Within LAK ΔSCF on r2SCAN geometries, an In atom (with a share of the trapped electrons; neighbours O at 2.13, 2.20 and 2.30 Å; nearest metal In at 2.93 Å; 3.19 Å from the defect) at interstitial H (charge -1; as a hydroxyl; nearest metals Ga at 2.6 Å, Ga at 2.7 Å, In at 2.7 Å, In at 2.8 Å and In at 3.2 Å) in In-Ga-Zn oxide (amorphous, 3:1:1 metal atomic ratio) (remark: not checked against measurements; a learned potential made the glass; metals trap two of the electrons, and in HSE06 such forms are almost never as stable as charge +1; without the cell's charged background, about 0.2 eV higher per unit of positive charge) is found to have a XPS chemical shift ΔEb of the In 3d level relative to its mean in the defect-free film of -0.11 eV.
zinc blende BeO (no applied stress or strain) was studied in r2SCAN+rVV10, where its mean Bader charge on Be atoms equals 1.75 e and its mean Bader charge on O atoms equals -1.75 e.
HCHO(ads) → CH2(ads) + O(ads) on Mo(110) at a CH2CHCHCH2 precoverage of 1.8 nm⁻² (lateral cell area: 1.12 nm²) was studied in r2SCAN+rVV10//rev-vdW-DF2 (remark: the same calculation in rev-vdW-DF2 missed its lab check on clean surfaces' barriers; the layer has a lower arrangement that the search missed), where its activation barrier relative to the adsorbed reactant equals 0.50 eV, its reverse activation energy relative to the separately adsorbed products equals 2.28 eV and its change in transition-state energy from the clean surface, with both energies relative to the gas equals -0.01 eV.
the surface reaction Al(CH3)3Cl* → Al(CH3)3* + Cl* over η2-CuAl(001) (Al/Cu termination, b < c < a setting) was studied in r2SCAN+rVV10//rev-vdW-DF2 (remark: this method puts whole depositions too far uphill), where its ΔE of reaction with adsorbates at infinite separation equals -0.35 eV.
A complex of an As-for-N substitution and a F interstitial defect in wurtzite GaN (P6_3mc) (charge 0, spin 1/2, about Cs symmetry, nucleus: Ga with 3 N at 1.93 to 1.95 Å, 1 F at 2.15 Å and 1 As at 2.40 Å, 2.4 Å from the atom with the most spin) was studied in HSE06 (remark: this charge is never the stable one), where its ⁶⁹Ga quadrupole coupling constant equals 39.2 MHz, its ηQ equals 0.06, its spin-up minus spin-down electron count in the atom's Voronoi cell equals 0.053 electrons, its s contribution to the site's PAW-sphere spin magnetisation equals 0.003 electrons, its p-projected spin magnetization within the atom's PAW sphere equals 0.029 electrons and its integrated d spin density inside the atomic PAW sphere equals 0.010 electrons.
Within LC-ωPBE-D3(BJ)/SMD//B3LYP-D4 with no outer waters and a literature proton hydration energy, the deprotonation of [Ce(NO3)(H2O)7]²⁺ in water to give [Ce(NO3)(OH)(H2O)6]⁺ and H⁺ (ligand, in any protonation state: nitrate) (remark: the same calculation in ωB97M-V/SMD missed its lab check; the method's mean absolute error on like measurements is 4.1 log units) is found to have a pKa value at 25 °C of 8.9.
polar orthorhombic (Pca21) ZrO2 with Tb on 18.8% of the cation sites and compensating vacancies on 4.69% of the O sites (stress-free, one quasi-random Zr26Tb6O61 cell, single domain, axis 1 the long one and 3 along the polarization as counted from fluorite) was studied in r2SCAN+rVV10 (remark: not checked against measurements; the polar phase is strongly distorted; a more distorted form of the stress-free polar phase is lower), where its piezo coefficient d33 equals -1.0 pm/V, its piezo coefficient d31 equals 3.0 pm/V, its piezo coefficient d32 equals -1.9 pm/V, its piezo coefficient d15 equals 3.8 pm/V, its piezo coefficient d24 equals 12.6 pm/V and its effective piezoelectric coefficient d33,f of a clamped film along c equals -0.88 pm/V.
the protonolysis reaction Ta(OH)I4(g) + H2O(g) → Ta(OH)2I3(g) + HI(g) was studied in ωB97M-V//ωB97X-D3(BJ) (remark: this method missed its lab check on transition metals' reaction enthalpies), where its molar reaction enthalpy ΔrH at T = 298 K equals -36.5 kJ mol⁻¹, its Gibbs free energy change for the reaction at 100 °C and 1 bar equals -34.0 kJ mol⁻¹, its Gibbs free energy change for the reaction at 200 °C and 1 bar equals -34.2 kJ mol⁻¹, its Gibbs free energy change for the reaction at 300 °C and 1 bar equals -34.5 kJ mol⁻¹ and its Gibbs free energy change for the reaction at 400 °C and 1 bar equals -35.1 kJ mol⁻¹.